Calculated properties

Compound  Space group  System  Functional  Remark  Result
HfZrO₄  Pc, #7  complex formed by C on the O site and C on the O site, polar orthorhombic phase, Hf and Zr in alternate (001) planes, charge -1, spin 1/2, on the O site with 2 Hf and 2 Zr at a mean 2.19 Å and the O site with 2 Hf and 2 Zr at a mean 2.19 Å, about C1 symmetry, nucleus: Hf with 6 O at 2.04 to 2.42 Å and 1 C at 2.56 Å, 2.56 Å from the atom with the most spin  HSE  hardly checked against measurements for such a metal; this charge is never the stable one; the orbital term is left out, and may be large; the isotropic part lacks core polarization  ¹⁷⁷Hf HFC principal value A_ii (lowest in magnitude) 41.1 MHz; principal component of A(¹⁷⁷Hf) with the second-largest magnitude 43.1 MHz; hafnium-177 hyperfine interaction tensor eigenvalue farthest from zero 60.2 MHz
the intermediate in the aqueous cleavage of the V-O bond of VO(OH)2-OVO(OH)2 (a cluster model of V2O5) by HF with H3O⁺  -  3 further explicit waters, etchant at 1 mol/L, its parts already together, a path on which the metal first binds the new group; at this point: with the bond whole and a new group other than water on the metal  B3LYP-D4/C-PCM  -  V–O distance to the leaving group 1.803 angstrom; internuclear separation R(V–F) of the new bond 1.781 angstrom; ∠(new bond, bond to LG) 110 deg
amorphous In-Ga-Zn oxide (In:Ga:Zn = 2:3:1)  -  O atom (bonded to 2 In and 1 Ga; 3.28 Å from the defect) at interstitial H (charge +1; as a hydroxyl; nearest metals Ga at 2.5 Å, In at 2.6 Å, Ga at 2.7 Å, In at 2.9 Å and Ga at 2.9 Å)  LAK on r2SCAN geometries  such values missed their lab check; a learned potential made the glass  ¹⁷O quadrupole coupling C_Q (eQV_zz/h) 5.14 MHz
(001) face of monoclinic HfO₂, reconstructed while bare and then modified by replacing O with 2 F at 2.8 per nm²  -  recoil ejection of HfF3 from the surface, kick along the outward normal to the group HfF3 as a whole with ligands that it shared with its neighbours, which has 4 Hf-O and 3 F-Hf bonds to the surface and whose Hf lies 1.60 Å below the highest atom, 1.06 nm² cell at 0 K, one trajectory after a recoil of 30.52 eV  r2SCAN molecular dynamics  -  force on HfF₃ at 92.49 fs (positive back toward the surface) 2.79 eV/Å; force on HfF₃ at 109.76 fs (positive back toward the surface) 2.22 eV/Å; force on HfF₃ at 129.3 fs (positive back toward the surface) 2.90 eV/Å; force on HfF₃ at 148.64 fs (positive back toward the surface) 2.71 eV/Å; force on HfF₃ at 173.13 fs (positive back toward the surface) 2.67 eV/Å; force on HfF₃ at 197.13 fs (positive back toward the surface) 1.92 eV/Å
reaction of HF(aq) with the low-k SiOCH model cluster Si(CH₃)(OH)₂-OSiH₃ that cleaves the Si–O bond  -  2 further explicit waters, etchant at 1 mol/L, associative path  DLPNO-CCSD(T)/CBS//B3LYP-D4 plus ωB97M-V/SMD solvation  this method missed its lab check; in ωB97M-V/SMD it lies below a neighboring minimum, so is no barrier from that side  free energy at 25 °C of the third activated complex (cleavage of the Si-O bond) with the separated reactants taken as zero 49.8 kJ/mol
BCl₃(ads) on clean Ru(101̄0)  -  coverage 1.09 per nm², intact  vdW-DF2  at best metastable, as a reacted form is lower in r2SCAN+rVV10  d_min(B_ads-Ru_surf) 2.20 angstrom
B/P co-doped amorphous silica (3 B and 2 P per 14 Si, Si₂₈B₆P₄O₇₅ supercell)  -  reaction P=O + HCl → P(Cl)-OH of one molecule with one P=O bond, at one 1.45 Å bond picked as typical, with the attacked P bonded to O at 1.45, O at 1.57, O at 1.57 and O at 1.58 Å, and the double bond's O to 1 P  transition-state theory on r2SCAN+rVV10  not checked against measurements; the glass is a bond-switching model; no tunnelling or back reaction  log₁₀ A (pre-exponential factor A in s⁻¹, with zero-point correction, 900 °C) 11.5
a shorted capacitor of polar (Pca21) Hf0.5Zr0.5O2 (111) between Rh(111) electrodes  -  6 cation planes thick, ordered alloy, fcc Rh strained to fit the film, abrupt single-domain model, polarization counted from cubic fluorite, with 1/2 H added for each outermost cation at its top interface, polarized toward the top interface  RPBE on r2SCAN+rVV10 geometries  not checked against measurements  normal component of the electric field within the film (negative if directed against the polarisation) 0.6 MV/cm
Pca2₁ ZrO₂ with 12.5% Ce on the cation sites  -  (111) film at -2% biaxial strain, one quasi-random Zr28Ce4O64 cell, uniform polarization reversal with oxygen crossing the cation planes, through Pbcm  r²SCAN  not checked against measurements  energy barrier to polarisation reversal, ΔE_b 131.7 meV per formula unit; relative energy of the reversed state (initial state = 0, dopants not redistributed) 6.6 meV per formula unit; ferroelectric polarization P_s along c, half of the total reversal 2P_s 70.9 μC/cm²
solid Cu4(O2CCF3)4  -  molecular crystal, space group P21/c, 4 formula units per primitive cell, an ordered model of a disordered crystal  rev-vdW-DF2  -  average Cu–O bond length 1.882 angstrom; average Cu-Cu separation across bridges 2.672 angstrom; minimum intermolecular F–C distance 2.68 angstrom; minimum intermolecular F–O distance 2.77 angstrom; closest approach of oxygen atoms in different molecules 2.93 angstrom; closest approach of copper atoms in different molecules 3.30 angstrom
cristobalite-like GeSe₂  I4̄2d, #122  Pb on the Ge site  r2SCAN+rVV10  -  Bader charge on Pb for defect charge state q = 0 0.95 e; Bader charge on Pb for defect charge state q = -2 0.84 e
clean TiN(100) surface  -  one impact of a neutral 25 eV H atom, incident along the normal, aimed at a point 0.1 Å from the highest Ti atom, on a line that passes 0.10 Å from Ti 0.2 Å below the top and 0.10 Å from N 2.2 Å below the top, slab at 0 K, depths below the host's highest atom, negative above it  r2SCAN molecular dynamics  the pseudopotentials make the closest collision's repulsion too high; one trajectory, not a mean; leaves out the loss to the electrons, which may be larger  nearest-neighbor distance d_NN of the projectile at 0.1 fs 2.84 angstrom; nearest-neighbor distance d_NN of the projectile at 1 fs 2.21 angstrom; nearest-neighbor distance d_NN of the projectile at 1.9 fs 1.58 angstrom; nearest-neighbor distance d_NN of the projectile at 2.8 fs 0.96 angstrom; nearest-neighbor distance d_NN of the projectile at 3.5 fs 0.72 angstrom; nearest-neighbor distance d_NN of the projectile at 4.5 fs 1.17 angstrom
the aqueous cleavage of the In-As bond of In(OH)2(H2O)-AsH2 (a cluster model of InAs) by OH⁻  -  6 further explicit waters, etchant at 1 mol/L, hydrolysis  ωB97M-V/C-PCM//B3LYP-D4  this method missed its lab check; the change with temperature is unreliable; the metal has fewer neighbors than in many solids, so may react far more easily than its film; the metal may hold too few waters; ωB97M-V's barriers on metals are below measured ones  decadic logarithm of the Eyring–Polanyi rate per bond in s⁻¹ at 80 °C with etchant at 1 mol dm⁻³ -1.4
alpha-Al2O3  R-3c  F on O's site next to a vacancy of O, net spin 0 μB at charge +3 and 1 μB at charge +2, in a metastable form at charge +3  HSE  the pair isn't bound at some charges  mass-weighted displacement ΔQ between charge states +3 and +2 1.89 amu^½ Å; maximum atomic displacement between charge states +3 and +2 0.20 angstrom
amorphous 2:2:1 indium-gallium-zinc oxide  -  O atom (neighbours Ga at 1.85 Å (which has 4 O), Ga at 1.91 Å (5 O), In at 2.27 Å (6 O)), defect-free, quenched sample 5, 1 eV broadening, energy scale calibrated to ZnO's measured peak  r2SCAN with half a core hole  not checked against measurements; a learned potential made the glass  O K-edge XANES peak height (absolute cross section, peak 1 of 4) 1.23 Mb; O K-edge absorption cross section at the 2nd of 4 peaks 1.19 Mb; O K-edge NEXAFS cross section at the 3rd of 4 maxima 0.72 Mb; peak absorption cross section σ_peak at the oxygen K edge (4th peak out of 4) 0.45 Mb
SiI3OCH3 adsorbed on Si-terminated HfSi(210) (axes b < c < a)  -  -  optB88-vdW//rev-vdW-DF2  the same calculation in rev-vdW-DF2 missed its lab check on binding energies; an adsorbate has partly split; some starts fell apart, so it may be short-lived  adsorption free energy in the harmonic approximation at 200 °C and 10 Pa -1.51 eV; adsorption free energy in the harmonic approximation at 300 °C and 10 Pa -1.25 eV; adsorption free energy in the harmonic approximation at 400 °C and 10 Pa -0.99 eV